rMS-RPBEl run on Al₅GaN₄P₂ in P3m1, under an applied pressure of 4.5 GPa finished: volume = 13.1 Å3/atom
DD-PBE0 run on ZnSrC₂O₆ in R3̄ finished: theoretical E_g = 8.05 eV